{"compound": "tetragonal InTe", "space_group": "I4/mcm, no. 140", "system": "Sn_In defect (4-fold site), 1 in 16", "method": "DFT-LDA", "remark": "doubtful: it includes the strain energy of another functional's geometry", "substitution energy [eV]": 0.82}
{"compound": "HfPd6Ag", "space_group": "P4/mmm, no. 123", "system": "Li_Pd defect (next to 4 Ag and 8 Pd), 1 in 24", "method": "r2SCAN meta-GGA", "substitution energy [eV]": -0.59}
{"compound": "LaNi2In", "space_group": "Pmma, no. 51", "system": "Mg_In defect, 1 in 8", "method": "MACE-MPA-0 (machine-learned potential)", "substitution energy [eV]": 0.50}
{"compound": "Hf3Zr9O4", "space_group": "R32, no. 155", "system": "S_O defect (next to 3 Hf and 3 Zr), 1 in 8", "method": "vdW-DF2", "remark": "doubtful: it includes the strain energy of another functional's geometry", "substitution energy [eV]": 3.59}
{"compound": "SnSiGe2", "space_group": "P-4m2", "system": "Ga substituting for Si (site 2 of 2), 1 in 6", "method": "HSE06 hybrid DFT", "remark": "doubtful: it includes the strain energy of another functional's geometry", "substitution energy [eV]": 0.03}
{"compound": "cubic Mg2Ge", "system": "Hf_Mg defect, 1 in 16", "method": "SCAN", "remark": "doubtful: it includes the strain energy of another functional's geometry", "substitution energy [eV]": 1.07}
{"compound": "In2Ga2PAs3", "space_group": "C2, no. 5", "system": "Ge_As defect (site 1 of 2), 1 in 12", "method": "r2SCAN meta-GGA", "substitution energy [eV]": 1.49}
{"compound": "φ-Mn3Al10", "system": "Zn_Mn defect, 1 in 6", "method": "r2SCAN meta-GGA", "remark": "doubtful", "substitution energy [eV]": 1.24}
{"compound": "Ti4MoC4N", "space_group": "R-3m, no. 166", "system": "S_N defect, 1 in 4", "method": "HSE06 hybrid DFT", "substitution energy [eV]": 2.58}
{"compound": "orthorhombic LaTaO4", "system": "Sb_Ta defect, 1 in 4", "method": "PET-OMat-S (machine-learned potential)", "substitution energy [eV]": 5.35}
{"compound": "BaScAgS2Se", "space_group": "Cmcm, no. 63", "system": "Mg_Ag defect, 1 in 6", "method": "r2SCAN+rVV10", "remark": "doubtful", "substitution energy [eV]": -1.41}
{"compound": "Pb5CdSe3Te3", "space_group": "P3m1, no. 156", "system": "S_Te defect (site 3 of 3), 1 in 12", "method": "SevenNet-l3i5 (machine-learned potential)", "substitution energy [eV]": -0.10}